Calculated properties

- bixbyite In2O3 (Ia-3), Mg on In's site next to a vacancy of In, charge 0, spin 1, on the In site with 6 O at a mean 2.18 Å and the In site with 6 O at a mean 2.19 Å, about C1 symmetry, nucleus: In with 5 O at 2.09 to 2.16 Å, 3.71 Å from the atom with the most spin: DD-PBE0 on HSE06 geometries quadrupole coupling eQVzz/h of ¹¹⁵In 257 MHz, net spin on the atom (in its Voronoi cell) 0.002 electrons
- indium gallium zinc oxide (InGaZnO4) (P2/m, no. 10), cobalt incorporated on the gallium sublattice, Ga and Zn ordered in rows, charge 0, spin 2, about Cs symmetry, nucleus: In with 6 O at 2.16 to 2.24 Å, 3.66 Å from the atom with the most spin: hybrid DFT (HSE06) quadrupole coupling eQVzz/h of ¹¹⁵In 190 MHz, field-gradient asymmetry η 0.46, net spin on the atom (in its Voronoi cell) 0.000 electrons, net s spin on the atom (in its PAW sphere) -0.001 electrons, net d spin on the atom (in its PAW sphere) 0.001 electrons